Task: estimate the GGA-PBEsol result for RbClF6 (R-3m, No. 166) (remark: doubtful).
Answer: electron band mass 2.05 m_0

Task: estimate the GGA-PBEsol result for calcium lead zirconium oxide (CaPb2Zr3O9) (Cmmm, No. 65) (at 4.5 GPa).
Answer: electron band mass 0.57 m_0

Q: What does TM give for strontium oxide (SrO2) (Pa-3, No. 205)?
A: The electron band mass is 1.89 m_0.

Q: What does LDA give for Al4Te4BrClI2 (P1, No. 1)?
A: The electron band mass is 0.39 m_0.

Q: What does GGA-PBEsol give for In3GaAl3P7 (R3m) (-1% biaxial strain in the (0001) plane)?
A: The electron band mass is 0.36 m_0.

Task: estimate the HSE result for Sr2NH (Fd-3m, No. 227) (on the lattice of Sr2NF).
Answer: electron band mass 0.68 m_0

Task: estimate the r2SCAN+D3(BJ) result for C4H12F4O2Se2Sn2 (P-1, No. 2) (at 2 GPa).
Answer: electron band mass 1.25 m_0

Q: What does r2SCAN+D3(BJ) give for SnCl3Br (Pmn2_1, No. 31) (at 0.5 GPa)?
A: The electron band mass is 0.75 m_0.

Task: estimate the GGA-PBEsol result for strontium tantalum oxide (Sr3Ta2O8) (R-3m, No. 166) (-2% uniaxial strain along [1-100]) (remark: doubtful: the cells may differ in a second way, such as a distortion that only some of them made, so their differences needn't come from the stated change).
Answer: electron band mass 0.42 m_0

Q: What does LDA give for In4GaB2N7 (Imm2)?
A: The electron band mass is 0.13 m_0.

Q: What does r2SCAN+D3(BJ) give for C20H16Br2 (P-1) (-1.5% biaxial strain in the (001) plane)?
A: The electron band mass is 1.43 m_0.

Q: What does EV93 give for calcium titanium lead oxide (CaTiPb2O6) (F-43m, No. 216)?
A: The electron band mass is 0.37 m_0.

Task: estimate the r2SCAN+D4 result for Lu2CCl2 (R-3m, No. 166) (at 2 GPa).
Answer: electron band mass 0.50 m_0

Task: estimate the revTPSS result for Zn2CrAl3O8 (R-3m) (remark: doubtful).
Answer: electron band mass 1.05 m_0

Q: What does r²SCAN give for lutetium gallium aluminum phosphide (LuGa2Al4P7) (Imm2, No. 44) (at 0.5 GPa)?
A: The electron band mass is 1.92 m_0.

Task: estimate the rVV10 result for C12H36Cl12O6S6Tc3 (P-1, No. 2) (at 3 GPa) (remark: doubtful).
Answer: electron band mass 4.77 m_0

Task: estimate the LAK result for strontium silver sulfide (SrAg2S2) (I4_1/amd, No. 141).
Answer: electron band mass 0.30 m_0

Task: estimate the r²SCAN result for defect chalcopyrite HgGa2Se4 (I-4) (+3% uniaxial strain along [001]).
Answer: electron band mass 0.14 m_0

Task: estimate the LDA result for Rb2SnH5F (I4mm, No. 107).
Answer: electron band mass 0.49 m_0

Task: estimate the r²SCAN result for barium calcium oxide (BaCa5O6) (C2/m, No. 12) (+1.5% biaxial strain in the (001) plane) (remark: doubtful).
Answer: electron band mass 0.56 m_0

Task: estimate the r²SCAN result for Cd5Pb3S7Te (Cm, No. 8).
Answer: electron band mass 0.48 m_0

Task: estimate the r²SCAN result for magnesium vanadium oxide (MgV2O5) (Cmcm, No. 63) (at 9 GPa).
Answer: electron band mass 2.46 m_0

Q: What does N12 give for SnTeS4 (P2/m, No. 10) (+3% shear strain between [100] and [010])?
A: The electron band mass is 0.51 m_0.

Q: What does r²SCAN give for Ba2Sc3GaO8 (P3)?
A: The electron band mass is 0.51 m_0.

Q: What does GGA-PBEsol give for Pb4CdS3Se2 (R3m, No. 160) (remark: doubtful)?
A: The electron band mass is 0.14 m_0.

Q: What does BEEF-vdW give for Sb4TeSe3Cl4 (P3m1) (-1.6% biaxial strain in the (0001) plane)?
A: The electron band mass is 0.27 m_0.

Task: estimate the TASK result for cesium lithium aluminum hydride (Cs2LiAlH6) (Fm-3m, No. 225).
Answer: electron band mass 0.48 m_0

Q: What does AK13 give for Pb2Ge3Se5 (R-3m, No. 166) (remark: doubtful)?
A: The electron band mass is 0.18 m_0.

Task: estimate the r²SCAN result for SrNb2O6 (P-31m) (-1.6% biaxial strain in the (0001) plane).
Answer: electron band mass 1.51 m_0

Task: estimate the r2SCAN+D3(BJ) result for C12H8O2S (C2/c) (at 0.5 GPa).
Answer: electron band mass 3.36 m_0

Q: What does GGA-PBEsol give for MgSc2SiS6 (R-3, No. 148) (remark: doubtful)?
A: The electron band mass is 0.74 m_0.

Q: What does r²SCAN give for cesium silver iridium chloride (Cs2AgIrCl6) (Fm-3m, No. 225)?
A: The electron band mass is 0.41 m_0.